Simulation summary

$\mathrm{Se_{O}}$ (site 3 of 4) in LiHZnCO$_{4}$ (Pmn2$_{1}$, No. 31) (1 in 16) was studied in HSE, where its lattice parameter a equals 3.357 Å, its b equals 5.502 Å, its unit-cell parameter c equals 9.742 Å, its mean shortest interatomic distance from the doping site equals 1.866 Å and its ΔV/V (per-atom volumes) equals 6.125 %.
Within r²SCAN, $\mathrm{Ge_{Al}}$ (next to 6 Al, 3 Ta and 3 Zr) in Al2 C4 Ta3 Zr3 (P3m1, No. 156) (1 in 6) is found to have a lattice parameter a of 3.211 Å, a unit-cell parameter c of 19.25 Å, an average nearest-neighbor distance at the 12-coordinate dopant site of 3.053 Å and a ΔV/V (per-atom volumes) of -0.584 %.
$\mathrm{Na_{Nb}}$ in cubic BaNbO$_{3}$ (1 in 8) was studied in r²SCAN, where its lattice parameter a equals 4.119 Å, its average nearest-neighbor distance at the 6-coordinate dopant site equals 2.219 Å and its ΔV/V (per-atom volumes) equals 1.378 %.
Na2 O1 (P4$_{2}$/mnm, No. 136) was studied in HSE, where its lattice parameter a equals 5.206 Å, its unit-cell parameter c equals 3.643 Å, its density equals 2.085 g/cc, its average nearest-neighbor distance equals 2.282 Å and its mean Na–neighbor distance (3 nearest neighbors) equals 2.292 Å. Experiment gives Na2 O1 (Fm-3m) a density of 2.395 g/cm³.
Within r²SCAN, $\mathrm{Zn_{Ge}}$ in Ge1 Se2 (I$\bar{4}$2d, No. 122) (1 in 10) is found to have a lattice parameter a of 5.785 Å, a unit-cell parameter c of 9.828 Å, an average nearest-neighbor distance at the 4-coordinate dopant site of 2.438 Å and a ΔV/V (per-atom volumes) of -2.829 %.
F6 Mo1 Sr1 (R$\bar{3}$, No. 148) was studied in GGA-PBEsol, where its lattice parameter a equals 6.145 Å and its unit-cell parameter c equals 15.06 Å.
Within r²SCAN, Au3Cu8 (C2/m) is found to have a lattice parameter a of 8.376 Å, a b of 3.719 Å and a unit-cell parameter c of 9.669 Å.
YInSe3 (P3m1) was studied in r2SCAN+D3(BJ), where its lattice parameter a equals 4.144 Å, its unit-cell parameter c equals 9.669 Å, its density equals 5.088 g/cc, its average nearest-neighbor distance equals 2.651 Å and its average layer spacing d$_{avg}$ equals 9.669 Å.